Simulation summary

With r2SCAN+U, we obtain for NiSc2B4O10 in P21/c a B/G of 1.56, a longitudinal sound velocity of 9.71 km/s, a transverse sound velocity of 5.70 km/s, an average sound speed v_avg of 6.32 km/s, a Debye temperature of 930 K and a minimum lattice contribution to the thermal conductivity of 2.9 W m-1 K-1. Calculations on Ba2InZrS5 in Cmc21 with r2SCAN+rVV10 yield a stiffness matrix element C11 of 85.4 GPa, a stiffness matrix element C12 of 26.9 GPa, a stiffness matrix element C13 of 41.8 GPa, a stiffness matrix element C22 of 61.6 GPa, a stiffness matrix element C23 of 32.3 GPa and a stiffness matrix element C33 of 78.4 GPa.